Simulation summary

fluorinated (-111) surface of monoclinic HfO2 with 18.3 F atoms per nm², reaction Hf* + 4 F* + HBr(g) → Hf vacancy + HfF3Br(g) + HF(g) at a top Hf atom (originally bonded to already come out onto the surface, 6.3 Å from its site, and has 6 F), surface: rebuilt, cell area: 1.31 nm² by HSE06-D3(BJ)//r2SCAN+rVV10 (remark: r2SCAN+rVV10 missed its lab check on which materials etch; the surface has many rebuilt forms, and lower ones may exist; the surface is metastable, as it has a lower form) → overall reaction energy per atom removed 2.75 eV
defect complex of an oxygen vacancy and an added fluorine atom near the a-HfO2/a-InGaZn4O7 heterointerface, within non-crystalline InGaZn4O7, 0.1 Å from interface no. 2 by HSE06 (remark: one site in one model; a lower structure may be missing; not checked against measurements) → binding energy (positive if bound) relative to interstitial F 4.1 Å into the amorphous HfO2 (Fermi level at the VBM of amorphous InGaZn4O7) -1.87 eV, binding energy (positive if bound) relative to interstitial F 4.1 Å into the amorphous HfO2 (Fermi level at mid-gap of amorphous InGaZn4O7) 0.61 eV, binding energy (positive if bound) relative to interstitial F 4.1 Å into the amorphous HfO2 (Fermi level at the CBM of amorphous InGaZn4O7) 1.20 eV
outward diffusion of O at the Al/Ir-terminated IrAl(110) surface, the most weakly bound atom of an adsorbed layer of 9.8 O atoms/nm² (5 per cell), with the others left on the surface, from its most stable site up to 2.15 Å deep to that on the surface by BEEF-vdW + harmonic transition-state theory on rescaled rev-vdW-DF2 geometries and vibrations (remark: not checked against measurements; the saddle leads to a state with another adatom moved) → log10 of the rate constant in s⁻¹ (200 °C) 10.6, log10 of the rate constant in s⁻¹ (300 °C) 11.0, log10 of the rate constant in s⁻¹ (400 °C) 11.3
the reaction W(CH3)2* → W(CH2)(CH3)* + H* on W(110) by harmonic transition-state theory on r2SCAN+rVV10//rev-vdW-DF2 (remark: the same calculation in rev-vdW-DF2 missed its lab check on barriers) → log10 of the forward rate constant in s⁻¹ (200 °C) 9.7, log10 of the forward rate constant in s⁻¹ (300 °C) 10.3, log10 of the forward rate constant in s⁻¹ (400 °C) 10.8, log10 of the backward rate constant in s⁻¹ (300 °C, per site at unit coverages) 6.4